{"compound": "Bi14O16(SeO4)5", "space_group": "C2", "method": "r2SCAN meta-GGA", "electronic permittivity": 4.87, "ionic permittivity": 29.5, "refractive index": 2.21, "birefringence": 0.089, "reflectance below the gap": 0.142, "electronic polarisability [Å³ per formula unit]": 110}
{"compound": "NaLiY2F8", "space_group": "Cmcm", "method": "r2SCAN meta-GGA", "remark": "has imaginary modes", "electronic permittivity": 2.21, "refractive index": 1.49, "birefringence": 0.002, "reflectance below the gap": 0.038, "electronic polarisability [Å³ per formula unit]": 10.4, "highest polar longitudinal frequency [cm-1]": 585}